Simulation summary

* monoclinic Ga₂O₃, substitutional Mg on the Ga site next to substitutional Zn on the Ga site, charge 0, spin 1, on the Ga site with 4 O at a mean 1.84 Å and the Ga site with 6 O at a mean 2.00 Å, about C1 symmetry, nucleus: O with 3 Ga at 1.87 to 2.00 Å, 3.97 Å from the atom with the most spin: r²SCAN on HSE06 geometries (remark: the ground state is unsure; in a test radical the isotropic part was over 25% off the all-electron value) ¹⁷O hyperfine coupling (Axx + Ayy + Azz)/3 -26.5 MHz, anisotropic ¹⁷O hyperfine coupling constant b (A∥ = a + 2b) -19.0 MHz
* monoclinic HfO₂, substitutional In on the Hf site next to substitutional Ta on the Hf site, charge +1, spin 1/2, about C1 symmetry, nucleus: O with 1 Ta at 2.03 Å, 1 Hf at 2.04 Å and 1 In at 2.11 Å, 2.81 Å from the atom with the most spin: r²SCAN on HSE06 geometries (remark: in a test radical the isotropic part was over 25% off the all-electron value) ¹⁷O hyperfine coupling (Axx + Ayy + Azz)/3 -4.63 MHz, anisotropic ¹⁷O hyperfine coupling constant b (A∥ = a + 2b) -4.77 MHz
* monoclinic ZrO2 (P21/c), Sr on Zr's site next to a vacancy of O, charge -1, spin 1/2, on the O site with 3 Zr at a mean 2.09 Å, about C1 symmetry, nucleus: O with 4 Zr at 2.17 to 2.33 Å, 2.18 Å from the atom with the most spin: HSE06 ¹⁷O hyperfine coupling (Axx + Ayy + Azz)/3 -11.8 MHz, anisotropic ¹⁷O hyperfine coupling constant b (A∥ = a + 2b) -4.75 MHz, oxygen-17 quadrupole coupling constant (QCC) 0.60 MHz, electric field gradient asymmetry parameter 0.58, atomic spin population (Voronoi partitioning) 0.081 electrons, spin-up minus spin-down s occupation in the atom's PAW sphere 0.001 electrons
* alpha-Al2O3 (R-3c), Ca on Al's site, charge +2, spin 3/2, about C3 symmetry, nucleus: O with 4 Al at 1.88 to 2.13 Å and 1 O at 2.14 Å, with the most spin, mean of 3 alike: r²SCAN on HSE06 geometries (remark: the ground state is unsure; in a test radical the isotropic part was over 25% off the all-electron value) ¹⁷O hyperfine coupling (Axx + Ayy + Azz)/3 -24.8 MHz, anisotropic ¹⁷O hyperfine coupling constant b (A∥ = a + 2b) -23.2 MHz
* tetragonal SrTiO3 (I4/mcm), Tc on Ti's site, charge 0, spin 3/2, about C1 symmetry, nucleus: O with 1 Ti at 1.90 Å, 1 Tc at 2.00 Å and 2 Sr at 2.67 to 2.72 Å, 2.0 Å from the atom with the most spin: HSE06 (remark: some of the distortion may be the host's own) ¹⁷O hyperfine coupling (Axx + Ayy + Azz)/3 0.79 MHz, anisotropic ¹⁷O hyperfine coupling constant b (A∥ = a + 2b) 1.85 MHz, oxygen-17 quadrupole coupling constant (QCC) -2.62 MHz, electric field gradient asymmetry parameter 0.05, atomic spin population (Voronoi partitioning) 0.079 electrons, local p-channel spin population (PAW-sphere projection) 0.035 electrons
* HfZrO₄ (Pc), substitutional La on the Zr site next to substitutional W on the Hf site, polar orthorhombic phase, Hf and Zr in alternate (001) planes, charge -3, spin 1, about C1 symmetry, nucleus: O with 1 Hf at 2.06 Å, 1 W at 2.11 Å, 1 Zr at 2.12 Å and 1 La at 2.65 Å, 2.11 Å from the atom with the most spin: r²SCAN on HSE06 geometries (remark: in a test radical the isotropic part was over 25% off the all-electron value) ¹⁷O hyperfine coupling (Axx + Ayy + Azz)/3 -2.56 MHz, anisotropic ¹⁷O hyperfine coupling constant b (A∥ = a + 2b) 2.46 MHz
* zircon (ZrSiO₄), substitutional N on the O site, charge +3, spin 1, about C1 symmetry, nucleus: O with 1 Si at 1.62 Å and 2 Zr at 2.16 to 2.27 Å, 2.53 Å from the atom with the most spin: DD-PBE0 on HSE06 geometries (remark: this charge is never the stable one; a lower, rearranged state exists) ¹⁷O hyperfine coupling (Axx + Ayy + Azz)/3 -8.42 MHz, anisotropic ¹⁷O hyperfine coupling constant b (A∥ = a + 2b) -4.63 MHz, oxygen-17 quadrupole coupling constant (QCC) -2.63 MHz, atomic spin population (Voronoi partitioning) 0.050 electrons
* rutile TiO₂, substitutional Al on the Ti site next to interstitial H, charge +1, spin 1/2, about C1 symmetry, nucleus: O with 3 Ti at 1.95 to 2.00 Å, 2.77 Å from the atom with the most spin: HSE06 ¹⁷O hyperfine coupling (Axx + Ayy + Azz)/3 -5.53 MHz, anisotropic ¹⁷O hyperfine coupling constant b (A∥ = a + 2b) -4.14 MHz, oxygen-17 quadrupole coupling constant (QCC) 1.91 MHz, electric field gradient asymmetry parameter 0.65, atomic spin population (Voronoi partitioning) 0.022 electrons, spin-up minus spin-down s occupation in the atom's PAW sphere 0.001 electrons
* rutile SnO₂, substitutional Mo on the Sn site, charge +1, spin 1/2, about D2h symmetry, nucleus: O with 3 Sn at 2.06 to 2.07 Å, 4.97 Å from the atom with the most spin, mean of 4 alike: HSE06 ¹⁷O hyperfine coupling (Axx + Ayy + Azz)/3 -0.48 MHz, anisotropic ¹⁷O hyperfine coupling constant b (A∥ = a + 2b) -0.24 MHz, oxygen-17 quadrupole coupling constant (QCC) 6.67 MHz, electric field gradient asymmetry parameter 0.07, atomic spin population (Voronoi partitioning) 0.001 electrons, local p-channel spin population (PAW-sphere projection) 0.001 electrons
* rock-salt MgO, substitutional Au on the Mg site, charge +2, spin 1/2, about D4h symmetry, nucleus: O with 5 Mg at 2.08 to 2.13 Å and 1 Au at 2.21 Å, 2.21 Å from the atom with the most spin, mean of 2 alike: DD-PBE0 on HSE06 geometries ¹⁷O hyperfine coupling (Axx + Ayy + Azz)/3 -81.4 MHz, anisotropic ¹⁷O hyperfine coupling constant b (A∥ = a + 2b) -41.0 MHz, oxygen-17 quadrupole coupling constant (QCC) -5.29 MHz, atomic spin population (Voronoi partitioning) 0.238 electrons
* hexagonal La2O3 (P-3m1), Zr on La's site, charge 0, spin 1/2, about Cs symmetry, nucleus: O with 1 Zr at 2.17 Å and 3 La at 2.47 to 2.59 Å, 2.17 Å from the atom with the most spin: HSE06 (remark: this charge is never the stable one) ¹⁷O hyperfine coupling (Axx + Ayy + Azz)/3 -12.2 MHz, anisotropic ¹⁷O hyperfine coupling constant b (A∥ = a + 2b) -1.58 MHz, oxygen-17 quadrupole coupling constant (QCC) -0.67 MHz, electric field gradient asymmetry parameter 0.10, atomic spin population (Voronoi partitioning) 0.018 electrons, spin-up minus spin-down s occupation in the atom's PAW sphere 0.001 electrons
* tetragonal GeO₂, substitutional Si on the Ge site next to a vacant Ge site, charge -2, spin 1, about C1 symmetry, nucleus: O with 1 Si at 1.80 Å and 1 Ge at 1.93 Å, 4.16 Å from the atom with the most spin: PBEsol on HSE06 geometries ¹⁷O hyperfine coupling (Axx + Ayy + Azz)/3 -14.3 MHz, anisotropic ¹⁷O hyperfine coupling constant b (A∥ = a + 2b) -48.5 MHz, atomic spin population (Voronoi partitioning) 0.638 electrons
* zircon-type HfSiO₄, substitutional P on the Si site next to substitutional Ti on the Hf site, charge -1, spin 1, about Cs symmetry, nucleus: O with 1 Si at 1.60 Å, 1 Hf at 2.16 Å and 1 Ti at 2.19 Å, 2.19 Å from the atom with the most spin, mean of 2 alike: PBEsol on HSE06 geometries ¹⁷O hyperfine coupling (Axx + Ayy + Azz)/3 4.21 MHz, anisotropic ¹⁷O hyperfine coupling constant b (A∥ = a + 2b) 0.37 MHz, oxygen-17 quadrupole coupling constant (QCC) -2.58 MHz, atomic spin population (Voronoi partitioning) 0.022 electrons
* cubic Y₂O₃ (Ia-3), substitutional Ge on the Y site next to substitutional Ge on the Y site, charge -1, spin 1/2, on the Y site with 6 O at a mean 2.28 Å and the Y site with 6 O at a mean 2.28 Å, about C1 symmetry, nucleus: O with 3 Y at 2.17 to 2.21 Å, 2.75 Å from the atom with the most spin: HSE06 (remark: this charge is never the stable one) ¹⁷O hyperfine coupling (Axx + Ayy + Azz)/3 -15.7 MHz, anisotropic ¹⁷O hyperfine coupling constant b (A∥ = a + 2b) -4.58 MHz, oxygen-17 quadrupole coupling constant (QCC) 0.89 MHz, electric field gradient asymmetry parameter 0.42, atomic spin population (Voronoi partitioning) 0.033 electrons, spin-up minus spin-down s occupation in the atom's PAW sphere 0.002 electrons
* α-quartz SiO₂, substitutional S on the O site next to substitutional Sn on the Si site, charge +1, spin 1/2, about C1 symmetry, nucleus: O with 2 Si at 1.61 to 1.62 Å, 2.99 Å from the atom with the most spin: r²SCAN on HSE06 geometries (remark: in a test radical the isotropic part was over 25% off the all-electron value) ¹⁷O hyperfine coupling (Axx + Ayy + Azz)/3 -6.76 MHz, anisotropic ¹⁷O hyperfine coupling constant b (A∥ = a + 2b) -3.44 MHz
* wurtzite ZnO (P6₃mc), substitutional Ag on the Zn site next to a vacant Zn site, charge 0, spin 1/2, about Cs symmetry, nucleus: O with 3 Zn at 2.01 Å, with the most spin: PBEsol on HSE06 geometries (remark: not a gapped ground state in this method) ¹⁷O hyperfine coupling (Axx + Ayy + Azz)/3 -16.2 MHz, anisotropic ¹⁷O hyperfine coupling constant b (A∥ = a + 2b) -54.7 MHz, oxygen-17 quadrupole coupling constant (QCC) -2.75 MHz, atomic spin population (Voronoi partitioning) 0.398 electrons
* zinc-blende InP, substitutional O on the P site next to substitutional O on the P site, charge +1, spin 1/2, about Cs symmetry, nucleus: O with 3 In at 2.21 Å, part of the defect, 3.05 Å from the atom with the most spin: PBEsol on HSE06 geometries (remark: this charge is never the stable one) ¹⁷O hyperfine coupling (Axx + Ayy + Azz)/3 -42.2 MHz, anisotropic ¹⁷O hyperfine coupling constant b (A∥ = a + 2b) -4.87 MHz, oxygen-17 quadrupole coupling constant (QCC) 4.61 MHz, atomic spin population (Voronoi partitioning) 0.053 electrons
* wurtzite AlN (P6₃mc), substitutional O on the N site next to substitutional O on the N site, charge -1, spin 1/2, about C1 symmetry, nucleus: O with 3 Al at 1.79 to 1.85 Å, part of the defect, 3.8 Å from the atom with the most spin: r²SCAN on HSE06 geometries (remark: this charge is never the stable one; rough, as it's sensitive to the k-mesh; in a test radical the isotropic part was over 25% off the all-electron value) ¹⁷O hyperfine coupling (Axx + Ayy + Azz)/3 -6.13 MHz, anisotropic ¹⁷O hyperfine coupling constant b (A∥ = a + 2b) -0.15 MHz
* bixbyite In2O3 (Ia-3), Ga on In's site next to interstitial F, charge 0, spin 1/2, on the In site with 6 O at a mean 2.18 Å, about C1 symmetry, nucleus: O with 1 Ga at 2.12 Å and 3 In at 2.16 to 2.21 Å, 2.49 Å from the atom with the most spin: HSE06 ¹⁷O hyperfine coupling (Axx + Ayy + Azz)/3 -24.1 MHz, anisotropic ¹⁷O hyperfine coupling constant b (A∥ = a + 2b) -17.4 MHz, oxygen-17 quadrupole coupling constant (QCC) -0.85 MHz, electric field gradient asymmetry parameter 0.61, atomic spin population (Voronoi partitioning) 0.100 electrons, spin-up minus spin-down s occupation in the atom's PAW sphere 0.004 electrons